compound; case; theory; remark; smallest distance between an cobalt atom and any copper atom [angstrom]; change in grain boundary normal expansion with respect to the clean boundary [angstrom]
Co at the Σ27 (115)[1-10] symmetric tilt grain boundary in fcc Cu; substituting for Cu, 1.0 solute atoms per nm²; r2SCAN meta-GGA; "may depend on the cell's size; the solute's site lies off the boundary plane"; 2.53; 0.00